Formula, Space group, System, Theory, Remark, Result
InGaZnO₄ (amorphous), -, "O atom (bonded to 1 In, 1 Ga and 1 Zn; 3.57 Å from the defect) at an O vacancy holding one H (charge +1; as H on metal; the missing O was bonded to 1 In, 1 Ga and 2 Zn; nearest metals Ga at 1.9 Å, Zn at 2.3 Å, Zn at 2.4 Å, In at 2.5 Å and Zn at 3.2 Å)", LAK on r²SCAN geometries, "such values missed their lab check; a learned potential made the glass; the sign means little, as η is near 1", quadrupole coupling C_Q of ¹⁷O 4.53 MHz
decomposition of adsorbed IrH(PF₃)₃ to adsorbed IrH(PF₃)₂ and adsorbed PF₃ on the Ir(111) surface, -, -, r²SCAN+rVV10//rev-vdW-DF2, the same calculation in rev-vdW-DF2 missed its lab check; the saddle is mainly another motion than the bond's breaking, activation barrier from the adsorbed reactant 0.03 eV
bare Cu(111) surface relative to amorphous TiO₂ with 4.1 OH nm⁻², -, "initial uptake of trichloro(cyclopentadienyl)hafnium with no inhibitor, precursor at 10 Pa", transition-state theory on r²SCAN+rVV10 (no better than guessing on published processes), "this method missed its lab check on sticking probabilities; first steps on ideal surfaces, not a film's selectivity; one patch of a glass that a learned potential made; the limits are for a further step that takes 1 s or no time; this approach missed its lab check on selectivity", lower limit of log10 of the uptake rate on Cu(111) over that on TiO2 (150 °C) -2.9; lower limit of log10 of the uptake rate on Cu(111) over that on TiO2 (250 °C) -5.7; lower limit of log10 of the uptake rate on Cu(111) over that on TiO2 (350 °C) -7.6; upper limit of log10 of the uptake rate on Cu(111) over that on TiO2 (150 °C) 0.0; upper limit of log10 of the uptake rate on Cu(111) over that on TiO2 (250 °C) 0.0; upper limit of log10 of the uptake rate on Cu(111) over that on TiO2 (350 °C) 0.0
"single Rh adatom at an Ta-substituted A-type step of Rh(111), with every second edge atom replaced by Ta", -, -, transition-state theory on PBEsol, the same calculation in r2SCAN+rVV10 missed its lab check on barriers; the added element's arrangement is assumed, rate per path of hopping on the terrace (25 °C) 2.6e+08 s⁻¹; rate per path of hopping on the terrace (100 °C) 1.6e+09 s⁻¹; rate per path of hopping on the terrace (250 °C) 1.3e+10 s⁻¹; rate per path of hopping on the terrace (400 °C) 4e+10 s⁻¹
LaRuGe₃, I4mm, r2SCAN structure, PBEsol + Boltzmann transport with a constant mean free path, not checked against measurements, "transverse orbital magnetoresistance Δρ/ρ (averaged over three axes, with field times mean free path at 100 T nm) 0.52 %; transverse orbital magnetoresistance Δρ/ρ (averaged over three axes, with field times mean free path at 1000 T nm) 26 %; longitudinal orbital magnetoresistance Δρ/ρ (averaged over three axes, with field times mean free path at 100 T nm) 0.16 %; longitudinal orbital magnetoresistance Δρ/ρ (averaged over three axes, with field times mean free path at 1000 T nm) 7.0 %"
reaction of adsorbed MoO(NH)Cl₂ to form adsorbed MoO(HCl)NCl at the molybdenum/nitrogen-terminated (001) face of beta-phase Mo₂N, -, -, rev-vdW-DF2, this method missed its lab check, activation barrier from the adsorbed reactant 2.33 eV
clean Mo(110), -, "MoCl5 adsorbed on a full inhibitor layer of butylamine (bound by BuNH2 → C4H10N* + ½ H2; 5.9 per nm²), less one molecule per cell,, 1.54 nm² cell", transition-state theory on rev-vdW-DF2//r²SCAN+rVV10, "not checked against measurements; it binds more strongly between the inhibitors; the adsorbed precursor is ionized, so this holds only at about one per cell; with estimated vibrations", Arrhenius activation energy of molecular desorption (400 °C) 1.43 eV; log10 of the rate constant of molecular desorption in s⁻¹ (250 °C) 3.0; log10 of the rate constant of molecular desorption in s⁻¹ (400 °C) 6.1; log10 of the rate constant of molecular desorption in s⁻¹ (550 °C) 8.1
CoH* + H* -> Co* + H₂* on cobalt(0001), -, -, harmonic transition-state theory on rev-vdW-DF2, "this method missed its lab check on barriers; probably too high; only an estimate, as no saddle converged", "log10 of the forward rate constant in s⁻¹ (200 °C, per site at unit coverages) 4.0; log10 of the forward rate constant in s⁻¹ (300 °C, per site at unit coverages) 5.9; log10 of the forward rate constant in s⁻¹ (400 °C, per site at unit coverages) 7.2; log10 of the backward rate constant in s⁻¹ (300 °C, per site at unit coverages) 9.9"
AlAs, F4̄3m, "in shear on (111) along [11-2], other stresses relaxed", r²SCAN, -, strain energy (at 1.4% shear strain) 0.5 meV/atom; strain energy (at 3.5% shear strain) 3.1 meV/atom; strain energy (at 7% shear strain) 11.8 meV/atom; strain energy (at 10.5% shear strain) 25.6 meV/atom; strain energy (at 14% shear strain) 43.7 meV/atom; strain energy (at 17.5% shear strain) 65.6 meV/atom
Ru(0001) slab with an ordered (2×2) overlayer of O adatoms in threefold hcp positions (¼ monolayer), -, "N atom (in H3N2; bonded to H and N, and to 2 Ru of the surface) of the adsorbed product of the step N2H4 → NHNH2* + H* (N2H4 dissociates at a bond to H), coverage 0.99 per nm²", PBEsol ΔSCF on r²SCAN+rVV10 geometries, not checked against measurements; the product may have lower forms, "core-level N 1s binding-energy shift (relative to N bonded to 2 H and N in gaseous N2H4, after adding the adsorbate-free surface's work function) -1.18 eV"
"aqueous conversion of [Cu(C5HF6O2)(H2O)2] (distorted tetrahedral, singlet, ligand bound by 2 carbonyl O) to [Cu(C5HF6O2)(H2O)3] (seesaw, singlet, ligand bound by 1 carbonyl O)", -, "balanced by liquid water; ligand, in any protonation state: hexafluoroacetylacetonate", LC-ωPBE-D3(BJ)/SMD//B3LYP-D4 with no outer waters, not checked against measurements, standard Gibbs energy change at 25 °C 26.2 kJ/mol
"otherwise clean Si(001)-2×1, strained by −3.0% in its plane", -, "reaction SiH2Cl* → SiHCl* + H* (decomposition of an adsorbed fragment; the group's H moves to a surface Si atom that is two bonds from its site, and its Si atom bonds to a surface Si atom that is two bonds from its site) at the two atoms of one dimer (Si-SiH2Cl and Si-Cl), 2.22 nm² cell", r²SCAN+rVV10, the saddle may be that of another motion, H-Si distance at the transition state (a bond that the reaction forms) 1.51 Å; Si-Si distance at the transition state (a bond that the reaction forms) 4.52 Å; Si-H distance at the transition state (a bond that the reaction breaks) 3.17 Å; lower bound on the transition state's imaginary frequency 24 cm-1
gaseous BCl(NH2), -, name: amidochloroboron, binary-encounter-Bethe (BEB) theory on Hartree-Fock orbitals with an ωB97M-V threshold, not checked against measurements, "electron-impact ionization rate coefficient (Maxwellian electrons, kT = 2 eV) 2.8e-16 m³/s; electron-impact ionization rate coefficient (Maxwellian electrons, kT = 3 eV) 1.9e-15 m³/s; electron-impact ionization rate coefficient (Maxwellian electrons, kT = 5 eV) 1.1e-14 m³/s; electron-impact ionization rate coefficient (Maxwellian electrons, kT = 10 eV) 5.4e-14 m³/s"
"slab model of the monoclinic ZrO₂ (100) surface (P21/c, free-standing, 6 cation layers)", -, with 1 × (O added as a peroxide) on each face per 28 Å² cell, one-shot HSE06 on r²SCAN+rVV10 orbitals and geometries, not checked against measurements, "surface energy (mean of both faces, relative to the crystal and free O2 at 0 K) 2.0 J/m²; energy relative to the bulk monoclinic (P21/c) phase and free O2 at 0 K 568.7 meV per cation; energy change from the bare film (per O added as a peroxide, taking up O2, negative if favorable) 0.601 eV; change in ionisation energy from the bare film (from the bulk band edge, mean of both faces) 0.11 eV"
t-HfO₂, -, "substitutional N on the O site, with the pure elements as reservoirs", rev-vdW-DF2 with HSE06 band edges, not checked against measurements, formation energy with Fermi level in mid gap 4.08 eV; most stable charge with Fermi level in mid gap -1 e
amorphous In-Zn oxide (In:Zn = 1:1), -, "O atom (bonded to 2 In and 2 Zn; 2.80 Å from the defect) at interstitial H (charge -1; as H on metal; nearest metals Zn at 1.7 Å, In at 1.8 Å, Zn at 2.5 Å, In at 2.8 Å and Zn at 3.3 Å)", r²SCAN, "not checked against measurements; a learned potential made the glass; usually not the lowest form at this charge; without the cell's charged background, about 0.2 eV higher per unit of positive charge; with the core hole its sign may differ", initial-state O 1s binding-energy shift (relative to its element's mean in the defect-free film) -0.04 eV; initial-state O 1s binding-energy shift (relative to the same atom without the defect) 0.03 eV
"zinc- and silicon-codoped wurtzite AlN, with 8.33% and 8.33% of cation sites occupied, respectively", -, "(0001) film at -1% biaxial strain, one quasi-random Al40Zn4Si4N48 cell", r²SCAN+rVV10, -, effective coordination number of N 3.9; mean bond length of N 1.869 Å
gaseous Se(SiMe3)2, -, -, PBE0-D3(BJ), -, dipole moment 1.77 D; HOMO energy -6.39 eV; calculated HOMO-LUMO gap 6.05 eV; zero-point energy 588.7 kJ/mol; standard entropy at 298 K 534 J/(mol K); harmonic wavenumber of the strongest infrared band 841 cm-1
clean Cu(100), -, "ordered monolayer of the phosphonic acid C12H11O3P (R-PO(OH)2 → RPO3H* + ½ H2, R = biphenyl-4-yl), 3.94 molecules per nm², 2 per cell", rev-vdW-DF2, this kind of calculation missed its lab check; such changes were mostly too negative, change in work function on coating -1.72 eV
single Pt atom on freestanding monolayer 1H-MoS₂ with a top-and-bottom S pair both substituted by O, -, -, r²SCAN+rVV10, not checked against measurements, barrier to pass through the sheet from where it lands 3.75 eV
reaction NbCl5(g) + 11/2 SiHCl3(g) + H2(g) → NbSi2(s) + 7/2 SiCl4(g) + 15/2 HCl(g), -, -, ωB97M(2) with measured sublimation enthalpies and rev-vdW-DF2's formation energy of the solid, the same calculation in ωB97M-V missed its lab check, reaction enthalpy at 298 K 2.69 eV
"amorphous Ta2O5 with 4.7 OH per nm², carrying the product of O-H* + Ru(dmbd)(CO)3 → O-Ru(CO)3(dmbd·H)*", -, "H2 adsorbed, 1.27 nm² cell", r²SCAN+rVV10, not checked against measurements; one patch of a glass that a learned potential made; the precursor's own reaction is doubtful; the slab has a lower form, molecular adsorption energy (negative if bound) -0.11 eV
dimerized (100) surface of Si₀.₅Ge₀.₅ with (2×1) periodicity and one hydrogen atom adsorbed on each dimer atom, -, "C atom (in C3H7O2; bonded to H, 2 O and C) of reacted EtCOOH (turned into C3H7O2 (with H from the slab, on Si)), coverage 0.82 per nm²", PBEsol ΔSCF on r²SCAN+rVV10 geometries, one random arrangement of the alloy; other products may be lower, "core-level C 1s binding energy (from the vacuum level of the adsorbate-free surface, calibrated to one measured line) 292.35 eV"
clean W(110), -, "inhibitor layer of CF3C2H4SH (bound by CF3C2H4SH → C3H4SF3* + ½ H2), 1.48 nm² cell", optB88-vdW//r²SCAN+rVV10, r2SCAN+rVV10 missed its lab check on layers' densities and losses; its electronic state is in doubt, reaction energy per added molecule (from 4 to 4.7 per nm²) -2.17 eV; reaction energy per added molecule (from 4.7 to 5.4 per nm²) -1.42 eV; reaction energy per added molecule (from 5.4 to 6.1 per nm²) -1.88 eV; reaction energy per added molecule (from 6.1 to 6.7 per nm²) 3.09 eV